reaction TiCpCl3* + SiH3* → TiCpCl2* + SiH3Cl* on Si-terminated TiSi(210) (axes b < c < a) by r2SCAN+rVV10//rev-vdW-DF2 (remark: this method puts whole depositions too far uphill) -> reaction energy with each species adsorbed separately -0.27 eV
gas-phase reaction Mo(OMe)6 + NH3 → Mo(NH2)(OMe)5 + MeOH by PBE0-D3(BJ) -> size of the imaginary frequency along the reaction coordinate at the transition state 770 cm-1, length of the N-H bond being cleaved at the first-order saddle point 1.297 Å, length of the Mo-O bond being cleaved at the first-order saddle point 2.308 Å, TS O-H bond distance (bond being made) 1.145 Å, TS Mo-N bond distance (bond being made) 2.171 Å